NaCl-type barium monosulfide, -2% [001] uniaxial strain by DFT-PBEsol → lowest optical phonon at the zone centre (negative if imaginary) 138.8 cm⁻¹, mean electronic relative permittivity 5.046 [lab value: unstrained BaS (rock-salt, Fm-3m): electronic permittivity 4.5]